[HISS] an O vacancy near the interface of orthorhombic Hf0.5Zr0.5O2(100) on amorphous SiO2, 5.0 Å into the amorphous SiO2 from interface 1, total charge 0, reaction: Si-Si + a free H atom → Si• + H-Si, or a bridge of H (remark: one path at one site in one model; may include a change elsewhere in the stack; not checked against measurements): energy of the initial state relative to the neutral site alone and a free H atom = 0.03 eV, energy of the transition state relative to the neutral site alone and a free H atom = 0.08 eV, energy of the final state relative to the neutral site alone and a free H atom = -1.33 eV